crystal; symmetry; case; functional; remark; computed energy band gap [eV]; observed
Bi4O4Te3; Amm2, orthorhombic; lattice parameters set to Bi4Se3O4 values; LAK; doubtful: so small a gap may close between the k-points; 0.0; -
15R-SZn; -; +1.6% biaxial strain parallel to (0001); DFT-HSE06; -; 3.3; SZn (sphalerite, F-43m): band gap = 3.8 eV (p-type)
AgAsCaSr; F-43m, cubic; lattice parameters set to SrCaAgSb values; evGW0@r2SCAN; doubtful: the gap is so narrow that the bands may be crossed or inverted; 0.1; -
Al2InP3; Imm2, orthorhombic; -1.2% biaxial strain parallel to (001); DFT-HSE06; -; 2.2; -
AgS3ScSr; Cmcm, orthorhombic; lattice parameters set to SrScAgSe3 values; r2SCANh; -; 2.4; -
CaPd2Sn; R-3m, rhombohedral; [1-100] axis strained uniaxially by +1.5%; LDA (VWN); -; 0.0; -
K3NaCu2As2; Pm; -; DFT-HSE06; -; 1.5; -
zincblende InSb; -; +2.4% [001] uniaxial strain, lateral dimensions fixed; PBE0; doubtful: the run may have ended in a false, metastable or unconverged electronic or spin state; 0.3; unstrained InSb (zincblende, F-43m): band gap = 0.17 eV (300 K)
AgNi; R-3m, rhombohedral; -; PBEsol+SOC; -; 0.0; -
Al3AsNP; Imm2, orthorhombic; [010] axis strained uniaxially by -0.5%; vdW-DF-C09; -; 0.5; -
C5Nb2Si2Ti; R3m, rhombohedral; lattice parameters set to HfNb2Si2C5 values; DFT (LDA); -; 0.0; -
InSe2Y; R-3m, rhombohedral; -; DFT-HSE06; -; 1.0; -
CdIr7; Fm-3m, cubic; -; SOGGA; -; 0.0; -
CdMgO2; Pmmn, orthorhombic; lattice parameters set to MgZnO2 values; HSEsol; -; 3.1; -
O6RuSr2Tl; Fm-3m, cubic; -; SCAN+rVV10; not the ground state; 0.7; -
CsNbSe4Tl2; I-42m, tetragonal; lattice parameters set to RbTl2NbSe4 values; DFT-PBEsol; -; 1.8; -
Ba3GeS5; P-43m; -; WC; -; 2.4; Ba3GeS5 (orthorhombic, Pnma): band gap = 3.0 eV (single crystal)
AuFe2Ir; C2/m, monoclinic; -; PBEsol+DMFT; -; 0.0; -
Si2Zr; Cmcm, orthorhombic; pressure: 6 GPa; DFT-HSE06; -; 0.0; Si2Zr (Cmcm) at ambient pressure: band gap = 0 eV (metallic, no gap)
Cu3O; P-31m, trigonal; pressure: 3 GPa; HISS; doubtful; 0.7; -
Cd2GeSn3Se6; C2/m; -; DFT-HSE06; -; 0.0; -
Al2Cu2S3Te; C2, monoclinic; +2.25% (100) biaxial strain, out-of-plane dimension fixed; DSH; -; 2.9; -
CuHg2AlS4; I-42m; -; SOGGA11-X; -; 3.4; -
As2Ga2InP; I-4m2, tetragonal; -; HSEsol; -; 1.3; -
Mo2ReS5Te; Cm, monoclinic; -; HSE06+D3(BJ); -; 0.0; -
Al3As4In; Amm2, orthorhombic; -; DFT-HSE06; -; 1.9; -
AsPSiZn; I2_12_12_1, orthorhombic; -; SOGGA; -; 1.0; -
K4SSe; R-3m, rhombohedral; -; DFT-HSE06; -; 3.1; -
HfMoS3Te; P3m1, trigonal; pressure: 4 GPa; HSEsol; -; 0.0; -
CN4Nb3V2; P3m1, trigonal; -; optB86b-vdW; -; 0.0; -
O3PtSr; Imma, orthorhombic; +1% biaxial strain parallel to (100); HISS; -; 2.2; -
Cd3Zn2Se2Te3; Imm2; -1% biaxial strain in the (010) plane; DFT-HSE06; -; 1.4; -